## Li4Ag3CaF12 (space group #204)
r2SCAN meta-GGA results
gap to the next-higher conduction band in the same spin channel: 0.00 eV
energy separation to the opposite-spin conduction band minimum: 3.54 eV
hole density-of-states effective mass: 49 m_0
valence band effective density of states Nv at 300 K: 8.6e+21 per cm³
spacing between the uppermost valence band and the next one of like spin: 0.00 eV
energy distance to the opposite-spin VBM: 0.53 eV

## Li2CeNiO4 (space group #119)
r2SCAN+U results
gap to the next-higher conduction band in the same spin channel: 0.00 eV
hole effective mass mh*: 1.6 m_0
hole density-of-states effective mass: 1.8 m_0
valence band effective density of states Nv at 300 K: 6.1e+19 per cm³
spacing between the uppermost valence band and the next one of like spin: 0.46 eV